Computed values

Task: estimate the DFT-r2SCAN result for Nb4AuC2O [P-6m2].
Answer: interband ε2 (3 eV) 15 and interband ε2 (5 eV) 7.9

Task: estimate the r2SCAN+U result for Mn2CrO6 [P-31m].
Answer: interband ε2 (0.5 eV) 17, interband ε2 (0.75 eV) 5.8, interband ε2 (1 eV) 2.0, interband ε2 (1.25 eV) 1.6, interband ε2 (1.5 eV) 1.4 and interband ε2 (2 eV) 2.4

Q: What does DFT-r2SCAN give for tetragonal InPd₇P₂Te₂ [I4/mmm, #139]?
A: The interband ε2 (0.5 eV) is 30, the interband ε2 (0.75 eV) is 36, the interband ε2 (1 eV) is 46, the interband ε2 (1.25 eV) is 43, the interband ε2 (1.5 eV) is 43 and the interband ε2 (2 eV) is 23.

Task: estimate the DFT-r2SCAN result for hexagonal LaSi₂ [P6/mmm, #191].
Answer: interband ε2 (0.5 eV) 35, interband ε2 (0.75 eV) 38, interband ε2 (1 eV) 43, interband ε2 (1.25 eV) 39, interband ε2 (1.5 eV) 23 and interband ε2 (2 eV) 14

Task: estimate the DFT-r2SCAN result for orthorhombic In₄SrGe₂ [Cmmm, #65].
Answer: interband ε2 (0.5 eV) 107, interband ε2 (0.75 eV) 71, interband ε2 (1 eV) 63, interband ε2 (1.25 eV) 40, interband ε2 (1.5 eV) 32 and interband ε2 (2 eV) 25

Task: estimate the DFT-r2SCAN result for orthorhombic Pd₂SrAsH [Cmcm, #63].
Answer: interband ε2 (3 eV) 8.3 and interband ε2 (5 eV) 5.3

Task: estimate the DFT-r2SCAN result for monoclinic Zn₃PtNi [C2/c, #15].
Answer: interband ε2 (3 eV) 10 and interband ε2 (5 eV) 7.1

Q: What does DFT-r2SCAN give for Ba4HgIn [P4/mmm]?
A: The interband ε2 (0.5 eV) is 51, the interband ε2 (0.75 eV) is 32, the interband ε2 (1 eV) is 24, the interband ε2 (1.25 eV) is 19, the interband ε2 (1.5 eV) is 15 and the interband ε2 (2 eV) is 9.3.

Task: estimate the DFT-r2SCAN result for hexagonal ZnLaGe [P6̄m2, #187].
Answer: interband ε2 (0.5 eV) 0.06, interband ε2 (0.75 eV) 0.81, interband ε2 (1 eV) 3.8, interband ε2 (1.25 eV) 14, interband ε2 (1.5 eV) 32 and interband ε2 (2 eV) 11

Task: estimate the DFT-r2SCAN result for tetragonal RuCrV₂ [P4/mmm, #123].
Answer: interband ε2 (0.5 eV) 63, interband ε2 (0.75 eV) 32, interband ε2 (1 eV) 26, interband ε2 (1.25 eV) 30, interband ε2 (1.5 eV) 30 and interband ε2 (2 eV) 39

Q: What does DFT-r2SCAN give for tetragonal ZnPt₂La₂ [P4/mbm, #127]?
A: The interband ε2 (0.5 eV) is 76, the interband ε2 (0.75 eV) is 42, the interband ε2 (1 eV) is 27, the interband ε2 (1.25 eV) is 19, the interband ε2 (1.5 eV) is 25 and the interband ε2 (2 eV) is 13.

Task: estimate the DFT-r2SCAN result for monoclinic Ga₂Au₅Ge₂ [C2/m, #12].
Answer: interband ε2 (0.5 eV) 93, interband ε2 (0.75 eV) 70, interband ε2 (1 eV) 58, interband ε2 (1.25 eV) 46, interband ε2 (1.5 eV) 35 and interband ε2 (2 eV) 20

Q: What does DFT-r2SCAN give for ZnGa6Al2 [P-6m2]?
A: The interband ε2 (3 eV) is 3.1 and the interband ε2 (5 eV) is 0.91.

Q: What does DFT-r2SCAN give for orthorhombic In₅MgSc₂ [Amm2, #38]?
A: The interband ε2 (3 eV) is 17 and the interband ε2 (5 eV) is 5.5.

Q: What does DFT-r2SCAN give for tetragonal Ga₂Ru₃Ta [P4/mmm, #123]?
A: The interband ε2 (3 eV) is 23 and the interband ε2 (5 eV) is 13.

Task: estimate the r2SCAN+U result for tetragonal Mn₂La₂SrO₇ [I4/mmm, #139].
Answer: interband ε2 (3 eV) 0.85 and interband ε2 (5 eV) 1.3

Task: estimate the DFT-r2SCAN result for hexagonal InNiTi₄N₂ [P6̄m2, #187].
Answer: interband ε2 (3 eV) 15 and interband ε2 (5 eV) 11

Q: What does DFT-r2SCAN give for tetragonal Ag₂RhMg₃ [P4/mmm, #123]?
A: The interband ε2 (0.5 eV) is 90, the interband ε2 (0.75 eV) is 57, the interband ε2 (1 eV) is 26, the interband ε2 (1.25 eV) is 25, the interband ε2 (1.5 eV) is 17 and the interband ε2 (2 eV) is 9.8.

Task: estimate the DFT-r2SCAN result for orthorhombic Zn₁₁Pr₃ [Immm, #71].
Answer: interband ε2 (3 eV) 14 and interband ε2 (5 eV) 7.0

Task: estimate the DFT-r2SCAN result for Y2CuAg3 [P4mm].
Answer: interband ε2 (0.5 eV) 15, interband ε2 (0.75 eV) 10, interband ε2 (1 eV) 13, interband ε2 (1.25 eV) 19, interband ε2 (1.5 eV) 18 and interband ε2 (2 eV) 17

Task: estimate the DFT-r2SCAN result for hexagonal AlAuNiZr [P6̄m2, #187].
Answer: interband ε2 (3 eV) 18 and interband ε2 (5 eV) 11

Q: What does DFT-r2SCAN give for tetragonal Bi₂CuPd₉ [P4/mmm, #123]?
A: The interband ε2 (3 eV) is 13 and the interband ε2 (5 eV) is 5.7.

Q: What does DFT-r2SCAN give for tetragonal Fe₅Si [P4/mmm, #123]?
A: The interband ε2 (0.5 eV) is 67, the interband ε2 (0.75 eV) is 58, the interband ε2 (1 eV) is 36, the interband ε2 (1.25 eV) is 30, the interband ε2 (1.5 eV) is 27 and the interband ε2 (2 eV) is 19.

Task: estimate the DFT-r2SCAN result for orthorhombic AuAgLa₄N [Cmcm, #63].
Answer: interband ε2 (0.5 eV) 43, interband ε2 (0.75 eV) 25, interband ε2 (1 eV) 24, interband ε2 (1.25 eV) 18, interband ε2 (1.5 eV) 15 and interband ε2 (2 eV) 15

Task: estimate the DFT-r2SCAN result for hexagonal RuScGe [P6̄2m, #189].
Answer: interband ε2 (0.5 eV) 3.7, interband ε2 (0.75 eV) 17, interband ε2 (1 eV) 23, interband ε2 (1.25 eV) 19, interband ε2 (1.5 eV) 24 and interband ε2 (2 eV) 20

Task: estimate the DFT-r2SCAN result for monoclinic Sn₂Pt₂Mg [C2/m, #12].
Answer: interband ε2 (3 eV) 12 and interband ε2 (5 eV) 6.2

Q: What does DFT-r2SCAN give for MgAg2Ga8 [C2/m]?
A: The interband ε2 (3 eV) is 14 and the interband ε2 (5 eV) is 3.3.

Q: What does DFT-r2SCAN give for orthorhombic Al₅AgLa₂ [Cmcm, #63]?
A: The interband ε2 (3 eV) is 17 and the interband ε2 (5 eV) is 6.1.

Task: estimate the DFT-r2SCAN result for orthorhombic NiSmGe₃ [Cmmm, #65].
Answer: interband ε2 (0.5 eV) 31, interband ε2 (0.75 eV) 27, interband ε2 (1 eV) 22, interband ε2 (1.25 eV) 27, interband ε2 (1.5 eV) 24 and interband ε2 (2 eV) 21

Q: What does DFT-r2SCAN give for monoclinic Ga₃Ag₈ [C2/m, #12]?
A: The interband ε2 (3 eV) is 6.7 and the interband ε2 (5 eV) is 3.7.

Task: estimate the r2SCAN+rVV10 result for monoclinic Sn₂PaTl₂S₆ [C2/m, #12].
Answer: interband ε2 (0.5 eV) 4.1, interband ε2 (0.75 eV) 0.42, interband ε2 (1 eV) 0.19, interband ε2 (1.25 eV) 0.98, interband ε2 (1.5 eV) 2.1 and interband ε2 (2 eV) 4.6

Task: estimate the DFT-r2SCAN result for Y2Co5B4 [Fmmm].
Answer: interband ε2 (0.5 eV) 32, interband ε2 (0.75 eV) 32, interband ε2 (1 eV) 45, interband ε2 (1.25 eV) 33, interband ε2 (1.5 eV) 30 and interband ε2 (2 eV) 18